Calculated properties

MS0 predicts that Ru at the Ir position in Ba1 H6 Ir1 Na1 (space group No. 216) (1 out of 4) (remark: doubtful: it includes the strain energy of another functional's geometry) has a substitution energy of 2.45 eV.

PET-OMAD-S (machine-learned potential) predicts that Zn substituting for Ge in CaPtGeSi2 (space group I4mm) (1 in 9) has a substitution energy of 0.43 eV.

DFT-LDA gives Cu at the Ni position in Ni1 P1 Rh1 (space group No. 129) (1 out of 8) (remark: doubtful: it includes the strain energy of another functional's geometry) a substitution energy of 1.27 eV.

r2SCAN meta-GGA predicts that Pb at the vanadium position (site 1 of 2) in Cr1 Ga1 O6 V2 (space group No. 146) (1 out of 8) has a substitution energy of 5.24 eV.

r2SCAN-L gives P at the C position (site 1 of 3) in C1 Hf1 N1 Ti1 (space group No. 99) (1 out of 12) (remark: doubtful: it includes the strain energy of another functional's geometry) a substitution energy of 2.55 eV.

TM gives C at the B position in B1 Ba1 Ir2 P1 (space group No. 107) (1 out of 5) (remark: doubtful: it includes the strain energy of another functional's geometry) a substitution energy of 1.68 eV.

SevenNet-l3i5 (machine-learned potential) gives Sn substituting for Cu (site 2 of 3) in Sr4Cu3Ga (space group Pmm2) (1 in 12) a substitution energy of -1.25 eV.

SCAN+rVV10 predicts that Bi at the S position (site 2 of 3) in titanium trisulphide (TiS3) (space group No. 11) (1 out of 24) (remark: doubtful: the cell isn't fully relaxed) has a substitution energy of 1.97 eV.

DFT (PBEsol) predicts that Co at the Cu position (site 5 of 5) in Cu5 Pt1 (space group No. 8) (1 out of 30) has a substitution energy of 0.64 eV.

DFT (PBEsol) gives Hg at the In position (site 3 of 4) in In4 O12 Sn3 (space group No. 1) (1 out of 8) a substitution energy of 4.31 eV.

DFT (PBEsol) gives Sr at the La position (next to 6 La, 2 Mg and 6 Zn) in ordered Mg0.25Zn0.75La (space group No. 47) (1 out of 16) a substitution energy of 0.34 eV.

vdW-DF2 gives Na substituting for Cr in C15 NbCr2 (space group Fd-3m) (1 in 16) a substitution energy of 3.63 eV.

DFT-LDA predicts that Ag at the Ge position in Ge1 S7 Sb4 (space group No. 164) (1 out of 4) (remark: doubtful: it includes the strain energy of another functional's geometry) has a substitution energy of 0.60 eV.

DFT (PBEsol) gives N at the C position (site 4 of 4) in ordered Ta1.75Nb0.25C (space group No. 156) (1 out of 16) (remark: doubtful) a substitution energy of -1.04 eV.

DFT (PBEsol) predicts that Se substituting for P (9-fold site) in CaRu6P4 (space group P-6m2) (1 in 12) has a substitution energy of 2.12 eV.

HSE06 hybrid DFT predicts that Pb at the Mo position in β-molybdenum diboride (space group No. 166) (1 out of 8) has a substitution energy of 7.57 eV.

MACE-MPA-0 (machine-learned potential) predicts that vanadium at the Mo position in Al5 Mo1 (space group No. 182) (1 out of 6) has a substitution energy of 0.62 eV.

SevenNet-l3i5 (machine-learned potential) predicts that Fe at the Co position (site 2 of 3) in Co4 Mn3 Pt1 (space group No. 115) (1 out of 16) has a substitution energy of -0.13 eV.

rMS-RPBEl predicts that Rh at the Co position in Co3 Si1 (space group No. 194) (1 out of 18) (remark: doubtful: it includes the strain energy of another functional's geometry) has a substitution energy of 0.00 eV.

r2SCAN+SOC predicts that Cd substituting for Pd (site 1 of 2) in MgPd2Cu (space group I4/mmm) (1 in 16) (remark: doubtful: it includes the strain energy of another functional's geometry) has a substitution energy of 0.88 eV.

WC predicts that Mg substituting for Ti in L12 TiAl3 (space group Pm-3m) (1 in 8) (remark: doubtful: it includes the strain energy of another functional's geometry) has a substitution energy of 1.72 eV.

BLYP predicts that Au at the Cu position in Cu1 Ir7 (space group No. 225) (1 out of 4) (remark: doubtful: it includes the strain energy of another functional's geometry) has a substitution energy of 1.29 eV.

DFT-LDA gives Cd at the Cr position (4-fold site) in C6 Cr23 (space group No. 225) (1 out of 23) (remark: doubtful: it includes the strain energy of another functional's geometry) a substitution energy of 1.76 eV.

HSE06 hybrid DFT predicts that Cd at the Mg position in Ir2 Mg1 Sc3 (space group No. 123) (1 out of 4) has a substitution energy of -0.43 eV.

HSE06 hybrid DFT gives O at the S position (next to 5 Ag) in Ag5 Ba2 La1 S6 (space group No. 12) (1 out of 12) (remark: doubtful: it includes the strain energy of another functional's geometry) a substitution energy of 0.35 eV.

DFT (PBEsol) gives Lu at the Y position in La4 Mg3 Y1 (space group No. 123) (1 out of 4) a substitution energy of 0.07 eV.

HSE06 hybrid DFT gives Si at the C position in stannous oxalate (SnC2O4) (space group No. 15) (1 out of 12) (remark: doubtful: it includes the strain energy of another functional's geometry) a substitution energy of -1.37 eV.

SCAN+rVV10 predicts that Na at the Nb position in A15 triniobium germanide (1 out of 24) (remark: doubtful: it includes the strain energy of another functional's geometry) has a substitution energy of 2.33 eV.

r2SCAN+SOC gives vanadium at the Mo position (next to 8 Mo and 4 Ni) in Mo6 Ni1 Pt1 (space group No. 123) (1 out of 24) (remark: doubtful: it includes the strain energy of another functional's geometry) a substitution energy of -0.09 eV.

MACE-MPA-0 (machine-learned potential) predicts that Mo substituting for Fe in B2 CoFe (space group Pm-3m) (1 in 16) has a substitution energy of 1.08 eV.

DFT-LDA gives Cd at the Ag position in Ag1 Au5 Pd2 (space group No. 55) (1 out of 4) (remark: doubtful: it includes the strain energy of another functional's geometry) a substitution energy of -0.82 eV.

DFT-LDA gives Nb at the Cd position in wurtz-stannite Cu2CdSiS4 (1 out of 4) (remark: doubtful: it includes the strain energy of another functional's geometry) a substitution energy of 1.69 eV.